Formula & Space group & Case & Functional & Volume [Å³ per atom] \\
\hline
IrCo & R-3m & -0.5% biaxial strain in the (0001) plane & GGA-PBEsol & 12 \\